First-principles data

r2SCAN+rVV10 gives the band of the wag of SiH2 bonded to two Si (one mode per cell) at the reacting site after the step SiH2(g) → SiH2* (at the two atoms of one dimer (bare Si and bare Si)) on clean (2 × 1) Si(001) surface (2.4 nm² cell) (remark: the product may have lower forms) a harmonic vibrational wavenumber ν̃ of 570 1/cm.
HSE06 at r2SCAN's lattice gives C on Si's site next to F on O's site in alpha-quartz SiO2 [P3221] (charge 0, C1 symmetry, local vibrational mode: the highest of 4, mainly a stretch of O-C) (remark: its lab check passed, but had no case like this) an ω_harm of 1347 1/cm.